Simulation summary

## bare (110) face of molybdenum, reaction Ru(tmm)(CO)3 → Ru(tmm)(CO)2* + CO* (Ru(tmm)(CO)3 = tricarbonyl(trimethylenemethane)ruthenium) at a full inhibitor layer of aniline (bound by aniline → C6H6N* + ½ H2; 2.6 per nm²), supercell area 1.54 nm², p_gas = 10 Pa
transition-state theory on optB88-vdW//r2SCAN+rVV10 results
remark: not checked against measurements; from a constrained structure, not a true saddle; the inhibitors move aside, over an unknown barrier; the product can fall back, so it assumes a further step that takes 1 s; the top may be a constrained point on the way into the layer; with estimated vibrations
log10 of net reaction events per site per second at 150 °C, disregarding competing reactions: -13.2
log10 of net reaction events per site per second at 250 °C, disregarding competing reactions: -13.7
log10 of net reaction events per site per second at 350 °C, disregarding competing reactions: -14.0

## amorphous Si₃N₄ with 4.3×10¹⁴ cm⁻² NH₂ and 4.3×10¹⁴ cm⁻² NH, reaction N-H* + MoO2Cl2 → N-MoO2Cl* + HCl at a full inhibitor layer of methanesulfonic acid (bound by MeSO3H + NH2* → CH3SO3* + NH3; 3.4 per nm²), supercell area 1.16 nm², p_gas = 10 Pa
transition-state theory on HSE06-D3(BJ)//r2SCAN+rVV10 results
remark: not checked against measurements; its edge-sharing tetrahedra may be unusually reactive; one patch of a glass that a learned potential made; the slab has a lower form; with estimated vibrations
log10 of net reaction events per site per second at 250 °C, disregarding competing reactions: -8.4
log10 of net reaction events per site per second at 400 °C, disregarding competing reactions: -6.7
log10 of net reaction events per site per second at 550 °C, disregarding competing reactions: -5.6

## clean (100) surface of TiN, reaction [C2H5O]* + MoF6 → F* + [C2H5O]MoF5 at a full inhibitor layer of ethanol (bound by EtOH → C2H5O* + ½ H2; 6.7 per nm²), supercell area 1.78 nm², p_gas = 10 Pa
transition-state theory on rev-vdW-DF2//r2SCAN+rVV10 results
remark: not checked against measurements; each molecule is taken to wait as the bound ion; from a constrained structure, not a true saddle; its electronic state is in doubt; other bonds change too; the adsorbed precursor is ionized, so this holds only at about one per cell; with estimated vibrations
log10 of net reaction events per site per second at 250 °C, disregarding competing reactions: -5.6
log10 of net reaction events per site per second at 400 °C, disregarding competing reactions: -4.4
log10 of net reaction events per site per second at 550 °C, disregarding competing reactions: -3.7

## bare (110) face of tungsten, reaction [CH3S]* + HfCl4 → Cl* + [CH3S]HfCl3 at a full inhibitor layer of methanethiol (bound by MeSH → CH3S* + ½ H2; 8.1 per nm²), less one molecule per cell,, supercell area 1.48 nm², p_gas = 10 Pa
transition-state theory on optB88-vdW//r2SCAN+rVV10 results
remark: not checked against measurements; a lower path may exist; the reference layer relaxed to a lower form; with estimated vibrations
log10 of net reaction events per site per second at 150 °C, disregarding competing reactions: -12.1
log10 of net reaction events per site per second at 250 °C, disregarding competing reactions: -10.0
log10 of net reaction events per site per second at 350 °C, disregarding competing reactions: -8.6

## SiOCH model surface of methylated a-SiO₂ (2.8 Si-CH₃/nm², 1.4 OH/nm²), reaction O-H* + Ge2H6 → O-GeH3* + GeH4, supercell area 1.45 nm², p_gas = 10 Pa
transition-state theory on HSE06-D3(BJ)//r2SCAN+rVV10 results
remark: r2SCAN+rVV10 missed its lab check on sticking probabilities; one patch of a glass that a learned potential made; the slab may have a lower form; with estimated vibrations
log10 of net reaction events per site per second at 150 °C, disregarding competing reactions: -18.3
log10 of net reaction events per site per second at 250 °C, disregarding competing reactions: -14.7
log10 of net reaction events per site per second at 350 °C, disregarding competing reactions: -12.2
log10 of net reaction events per site per second at 450 °C, disregarding competing reactions: -10.5

## amorphous TiO2 with 4.1 OH per nm², reaction O-H* + Hf(NMe2)4 → O-Hf(NMe2)3* + HNMe2 (Hf(NMe2)4 = tetrakis(dimethylamido)hafnium) at a full inhibitor layer of (dimethylamino)trimethylsilane (bound by SiMe3(NMe2) + H* → SiC3H9* + C2H7N; 3.4 per nm²), less one molecule per cell,, 1.46 nm² cell, gas at 10 Pa
transition-state theory on r2SCAN+rVV10 results
remark: not checked against measurements; one patch of a glass that a learned potential made; with estimated vibrations
log10 of net reaction events per site per second at 150 °C, disregarding competing reactions: 4.0
log10 of net reaction events per site per second at 250 °C, disregarding competing reactions: 2.4
log10 of net reaction events per site per second at 350 °C, disregarding competing reactions: 1.1

## amorphous HfO₂ with 6.7 OH per 100 Å² of surface, reaction OH* + HCOOH → O2CH* + H2O, supercell area 1.19 nm², p_gas = 10 Pa
transition-state theory on rev-vdW-DF2//r2SCAN+rVV10 results
remark: this method missed its lab check on sticking probabilities; an upper limit; no saddle was found; one patch of a glass that a learned potential made
log10 of net reaction events per site per second at 150 °C, disregarding competing reactions: 4.6
log10 of net reaction events per site per second at 250 °C, disregarding competing reactions: 4.5
log10 of net reaction events per site per second at 350 °C, disregarding competing reactions: 4.5
log10 of net reaction events per site per second at 450 °C, disregarding competing reactions: 4.5

## amorphous Al₂O₃ with 7.2 OH per 100 Å² of surface, reaction [C6H6N]* + MoO2Br2 → Br* + [C6H6N]MoO2Br at a full inhibitor layer of aniline (bound by aniline + OH* → C6H6N* + H2O; 4.5 per nm²), supercell area 1.11 nm², p_gas = 10 Pa
transition-state theory on r2SCAN+rVV10 results
remark: not checked against measurements; from a constrained structure, not a true saddle; one patch of a glass that a learned potential made; the slab has a lower form; the top may be a constrained point on the way into the layer; with estimated vibrations
log10 of net reaction events per site per second at 250 °C, disregarding competing reactions: -13.1
log10 of net reaction events per site per second at 400 °C, disregarding competing reactions: -10.4
log10 of net reaction events per site per second at 550 °C, disregarding competing reactions: -8.7

## bare Ru(0001), reaction Mo(MeCp)(CO)2(NO) → Mo(MeCp)(CO)2* + NO* (Mo(MeCp)(CO)2(NO) = dicarbonyl(methylcyclopentadienyl)(nitrosyl)molybdenum), 1.01 nm² cell, gas at 10 Pa
transition-state theory on r2SCAN+rVV10 results
remark: this method missed its lab check on sticking probabilities; the product can fall back, so it assumes a further step that takes 1 s; with estimated vibrations
log10 of net reaction events per site per second at 150 °C, disregarding competing reactions: -2.9
log10 of net reaction events per site per second at 250 °C, disregarding competing reactions: -2.0
log10 of net reaction events per site per second at 350 °C, disregarding competing reactions: -1.4
log10 of net reaction events per site per second at 450 °C, disregarding competing reactions: -0.9

## bare Cu(111), reaction Hf(NMe2)4 → Hf(NMe2)3* + NMe2* (Hf(NMe2)4 = tetrakis(dimethylamido)hafnium) at a full inhibitor layer of butylphosphonic acid (bound by BuPO3H2 → PC4H10O3* + ½ H2; 5.4 per nm²), less one molecule per cell,, 1.48 nm² cell, gas at 10 Pa
transition-state theory on r2SCAN+rVV10 results
remark: not checked against measurements; a surface atom is drawn up, over an unknown barrier; from a constrained structure, not a true saddle; the final products' energy is unknown; the inhibitors move aside, over an unknown barrier; the reference layer relaxed to a lower form; with estimated vibrations
log10 of net reaction events per site per second at 150 °C, disregarding competing reactions: -45.6
log10 of net reaction events per site per second at 250 °C, disregarding competing reactions: -37.9
log10 of net reaction events per site per second at 350 °C, disregarding competing reactions: -32.7